amorphous ternary oxide containing indium and zinc in a mole ratio of 1 to 2, O atom (bonded to 2 In and 2 Zn at 1.96 to 2.25 Å), quenched structure 5, no defects by r²SCAN with semicore states (remark: such values missed their lab check; a learned potential made the glass) -> C_Q (e²qQ/h) of ¹⁷O -3.57 MHz
amorphous In-Ga-Zn oxide (In:Ga:Zn = 1:2:1), O atom (bonded to 1 In and 2 Ga; 2.73 Å from the defect) at an O vacancy holding two H (charge +2; as one H on metal and a hydroxyl; the missing O was bonded to 2 In, 1 Ga and 1 Zn; nearest metals Zn at 2.0 Å, In at 2.2 Å, In at 2.3 Å, Ga at 2.5 Å and In at 3.4 Å) by HSE06 on r²SCAN geometries (remark: such values missed their lab check; a learned potential made the glass) -> C_Q (e²qQ/h) of ¹⁷O 6.13 MHz
amorphous InGaZnO4, O atom (bonded to 1 In, 1 Ga and 2 Zn; 3.09 Å from the defect) at an O vacancy holding two H (charge 0; as one H on metal and a hydroxyl; the missing O was bonded to 3 In; nearest metals In at 2.0 Å, In at 2.2 Å, In at 2.3 Å, Zn at 3.0 Å and In at 3.2 Å) by HSE06 on r²SCAN geometries (remark: such values missed their lab check; a learned potential made the glass; includes a lasting rearrangement of the glass) -> C_Q (e²qQ/h) of ¹⁷O -2.01 MHz
amorphous Ga-Zn oxide (Ga:Zn = 5:1), O atom (bonded to 3 Ga; 3.80 Å from the defect) at an O vacancy (charge 0; the missing O was bonded to 3 Ga; nearest metals Ga at 1.6 Å, Ga at 1.6 Å, Ga at 2.9 Å, Zn at 3.7 Å and Ga at 3.7 Å) by HSE06 on r²SCAN geometries (remark: such values missed their lab check; a learned potential made the glass) -> C_Q (e²qQ/h) of ¹⁷O 6.02 MHz